Formula & System & Theory & Remark & Result \\
\hline
bare amorphous Al2O3 & one impact of a neutral 35 eV Ar atom, normal incidence, aimed 0.1 Å from the highest Al atom, along a line passing 0.10 Å from Al 0.5 Å below the top and 1.69 Å from O at the top, slab at 0 K, depths measured down from the host's highest atom, negative above it & r2SCAN molecular dynamics & one trajectory, not a mean; a learned potential made the glass & slab kinetic energy at 1 fs 0.00 eV; slab kinetic energy at 6 fs 0.00 eV; slab kinetic energy at 11 fs 0.00 eV; slab kinetic energy at 16 fs 0.06 eV; slab kinetic energy at 22.3 fs 7.04 eV; slab kinetic energy at 46.6 fs 16.80 eV \\
Br/Si(100)-(2×1) (two Br per dimer, one on each atom) & one impact of a neutral 50 eV Ar atom, normal-incidence trajectory, lateral offset 0.93 Å from Br (2.1 Å above top) and 0.70 Å from Si (at top), T = 0 K, depths from the top host atom (positive into the slab) & r2SCAN molecular dynamics & one trajectory, not a mean & slab kinetic energy at 24.2 fs 13.17 eV; slab kinetic energy at 30.1 fs 18.95 eV; slab kinetic energy at 47.4 fs 19.01 eV; slab kinetic energy at 105.5 fs 24.54 eV; slab kinetic energy at 183.4 fs 16.54 eV; slab kinetic energy at 255.1 fs 12.26 eV \\
Mo(110) with 0.5 ML O in threefold hollows, (2×1) & one impact of a neutral 50 eV Ar atom, incident normal to the surface, aimed at a point 0.1 Å from the highest Mo atom, on a line 1.77 Å from O 1.1 Å above the top and 1.78 Å from O 1.1 Å above the top, slab at 0 K, depths below the host's highest atom, with negative values above it & r2SCAN molecular dynamics & one trajectory, not a mean & slab kinetic energy at 27.6 fs 30.65 eV; slab kinetic energy at 35.9 fs 26.51 eV; slab kinetic energy at 43.8 fs 20.38 eV; slab kinetic energy at 51.6 fs 21.77 eV; slab kinetic energy at 67.3 fs 18.24 eV; slab kinetic energy at 75.1 fs 15.96 eV \\
initially bare monoclinic HfO2(-111), after adding 10.7 HF per nm² & one impact of a neutral 25 eV Ar atom, incident normal to the surface, aimed at a point 0.1 Å from the highest Hf atom, on a line 1.08 Å from F 1.5 Å above the top and 1.79 Å from F 0.9 Å above the top, slab at 0 K, depths below the host's highest atom, with negative values above it & r2SCAN molecular dynamics & the total energy wasn't well conserved; one trajectory, not a mean & slab kinetic energy at 1.2 fs 0.00 eV; slab kinetic energy at 7.1 fs 0.00 eV; slab kinetic energy at 13 fs 0.04 eV; slab kinetic energy at 19.1 fs 1.38 eV; slab kinetic energy at 27.3 fs 8.77 eV; slab kinetic energy at 34.1 fs 11.39 eV \\
monolayer of WSe2 & one impact of a neutral 25 eV Ar atom, incident along the normal, aimed at a point 0.1 Å from the highest W atom, on a line that passes 1.84 Å from Se at the top and 1.87 Å from Se at the top, slab at 0 K, depths below the host's highest atom, negative above it & r2SCAN molecular dynamics & one trajectory, not a mean & slab kinetic energy at 154.6 fs 10.39 eV; slab kinetic energy at 283.2 fs 3.90 eV \\
β-Si3N4(0001) (clean, reconstructed surface) & one impact of a neutral 50 eV Ar atom, target at 0 K, bombarded at normal incidence, line of incidence 1.78 Å from N (0.8 Å below the surface) and 0.46 Å from Si (1.9 Å below), depth zero at the highest host atom, negative on the vacuum side & r2SCAN molecular dynamics & one trajectory, not a mean & slab kinetic energy at 26.7 fs 20.96 eV; slab kinetic energy at 40.5 fs 18.16 eV; slab kinetic energy at 87.9 fs 9.71 eV; slab kinetic energy at 126 fs 11.81 eV; slab kinetic energy at 142.7 fs 10.97 eV; slab kinetic energy at 176.4 fs 9.66 eV \\